DFT results

Compound	Space group	Case	Theory	Mean separation of the defect's silicon atom from 6 neighbouring oxygen atoms [Å]
rutile GeO2	P42/mnm	Si on Ge's site next to a vacancy of Ge, charge -2, C1 symmetry	HSE06 at r²SCAN's lattice	1.792
α-Al2O3	R-3c, #167	substitutional silicon on the aluminum site paired with substitutional gallium on the aluminum site (Si_{Al}–Ga_{Al}), charge state -1, C3 symmetry	HSE06 at r²SCAN's lattice	1.813